Simulation summary

SCAN gives Mo2SnC [P-6m2, No. 187] a computed band gap of 0.00 eV.
evGW@r²SCAN gives Ba4Se3SI4 [C2, No. 5] a computed band gap of 3.04 eV.
HSE06 hybrid DFT predicts that Mg2CdZn3Te6 [P3m1, No. 156] has a computed band gap of 0.00 eV.
HSE06 hybrid DFT gives AlB3N4 [Pm] (-1% uniaxial strain along [001]) a computed band gap of 4.26 eV.